Computed values

| formula | case | theory | remark | result |
|---|---|---|---|---|
| gaseous GaOCl | name: chlorooxogallium | ωB97X-D3(BJ) | - | ZPVE 0.109 eV |
| ScF$_3$(100) slab at its fivefold-coordinated site | reaction Sc* + 3 F* + 2 H(Me2amd)(g) → Sc vacancy + ScF(Me2amd)2(g) + 2 HF(g) (Me2amd = N,N'-dimethylacetamidinate) at a top Sc atom (originally bonded to 5 F), A = 1.62 nm² per surface cell | ωB97M-V//r²SCAN+rVV10 | r2SCAN+rVV10 missed its lab check on which materials etch; the vacancy's form may be peculiar to r2SCAN+rVV10 | overall reaction energy, normalized per atom removed 5.82 eV |